Hf4S4Te3Se, sheet
functional: MACE-MPA-0+D3(BJ) (machine-learned potential)
energy of mixing from HfSSe and HfSTe as such sheets: 0.493 meV/atom

rhombohedral Hf4 N3(11-20) slab (R3m), 8.0 Å thick film
functional: r²SCAN
remark: doubtful: it includes the strain energy of another functional's geometry
surface energy: 2.53 J/m²